* glassy (Bi2O3)0.282(TeO2)0.718: r2SCAN+rVV10 (remark: a learned potential made the glass; this method failed its lab check; its conductivities tend to be low) Allen-Feldman thermal conductivity (100 K) 0.271 W/(m K), Allen-Feldman thermal conductivity (150 K) 0.346 W/(m K), Allen-Feldman thermal conductivity (200 K) 0.399 W/(m K), Allen-Feldman thermal conductivity (250 K) 0.437 W/(m K), Allen-Feldman thermal conductivity (400 K) 0.497 W/(m K), Allen-Feldman thermal conductivity (500 K) 0.516 W/(m K)